Calculated properties

When monoclinic Ta₃NbO₁₀ (Pm, No. 6) is calculated with DFT (PBEsol), the unit-cell edge length a is 3.842 Å, the b is 3.861 Å, the c-axis lattice parameter is 13.02 Å, the density is 6.841 g/cm^3, the ⟨dNN⟩ is 1.930 Å and the cell angle beta (conventional cell) is 90.23 degrees. In the lab, unstrained Ge3N4 (phase not stated) shows a density of 5.2 g/cm³. In the lab, unstrained Ge3N4 (β, P63/m) shows a = 8.028, c = 3.077 Å. We ran DFT (PBEsol) on beta-trigermanium tetranitride (biaxial ε∥ = +0.75%, (0001) plane) and found that its unit-cell edge length a is 8.117 Å, its c-axis lattice parameter is 3.074 Å, its density is 5.186 g/cm^3, its ⟨dNN⟩ is 1.843 Å, its minimum distance from N to its nearest neighbors is 1.843 Å and its longest center-to-vertex distance in the N coordination polyhedron is 1.859 Å. When monoclinic Co₂Ni₂GeSi₃ (Pm, No. 6) (-1% [001] uniaxial strain) is calculated with DFT (PBEsol), the unit-cell edge length a is 5.210 Å, the b is 3.187 Å, the c-axis lattice parameter is 5.730 Å, the density is 6.846 g/cm^3, the ⟨dNN⟩ is 2.267 Å and the minimum distance from Si to its nearest neighbors is 2.238 Å. We ran DFT (PBE) on TiWO4 (Cmmm) (+1.2% biaxial strain in the (001) plane) and found that its unit-cell edge length a is 6.756 Å, its b is 7.000 Å, its c-axis lattice parameter is 2.842 Å, its density is 7.307 g/cm^3, its ⟨dNN⟩ is 2.001 Å and its minimum distance from W to its nearest neighbors is 1.982 Å. When Se2SiO6 (P21/c) is calculated with DFT (LDA), the unit-cell edge length a is 4.905 Å, the b is 6.485 Å, the c-axis lattice parameter is 8.482 Å, the density is 4.199 g/cm^3, the ⟨dNN⟩ is 1.732 Å and the cell angle beta (conventional cell) is 124.2 degrees. When MoSiC2 (P3m1) (+4.5% biaxial strain in the (11-20) plane) is calculated with DFT (PBEsol), the unit-cell edge length a is 3.182 Å, the c-axis lattice parameter is 17.21 Å, the density is 5.089 g/cm^3, the ⟨dNN⟩ is 1.951 Å, the minimum distance from Si to its nearest neighbors is 1.893 Å and the longest center-to-vertex distance in the Si coordination polyhedron is 2.008 Å. When rhombohedral In₃Al₂P₅ (R3m, No. 160) (biaxial ε∥ = +1.2%, (0001) plane) is calculated with DFT (PBE), the unit-cell edge length a is 4.130 Å, the c-axis lattice parameter is 49.76 Å, the density is 3.750 g/cm^3, the ⟨dNN⟩ is 2.466 Å, the minimum distance from In to its nearest neighbors is 2.551 Å and the longest center-to-vertex distance in the In coordination polyhedron is 2.589 Å. We ran DFT (PBE) on tetragonal WSnS₄ (I4̄, No. 82) and found that its unit-cell edge length a is 6.089 Å, its c-axis lattice parameter is 10.78 Å, its density is 3.578 g/cm^3 and its ⟨dNN⟩ is 2.303 Å. When monoclinic CoNiI₄ (C2/m, No. 12) is calculated with rev-vdW-DF2, the unit-cell edge length a is 13.00 Å, the b is 3.877 Å, the c-axis lattice parameter is 6.695 Å, the density is 6.251 g/cm^3, the ⟨dNN⟩ is 2.660 Å and the cell angle beta (conventional cell) is 100.1 degrees. We ran DFT (PBEsol) on TiIrPd2Si4 (Pm) (-1% biaxial strain in the (001) plane) and found that its unit-cell edge length a is 5.139 Å, its b is 3.834 Å, its c-axis lattice parameter is 6.211 Å, its density is 8.392 g/cm^3, its ⟨dNN⟩ is 2.451 Å and its minimum distance from Ti to its nearest neighbors is 2.484 Å. When rhombohedral Ga₂PAs (R3m, No. 160) (R3m ordered phase, 25% dissimilar pairs) is calculated with DFT (PBE), the unit-cell edge length a is 3.992 Å, the c-axis lattice parameter is 38.78 Å, the density is 4.567 g/cm^3 and the ⟨dNN⟩ is 2.416 Å. As measured, Cu2ZnSnS4 (tetragonal, I-4) has a density of 4.49 g/cm³. We ran DFT (PBEsol) on Cu2ZnSnS4 (Pmn21) and found that its unit-cell edge length a is 7.563 Å, its b is 6.565 Å, its c-axis lattice parameter is 6.262 Å, its density is 4.694 g/cm^3 and its ⟨dNN⟩ is 2.296 Å.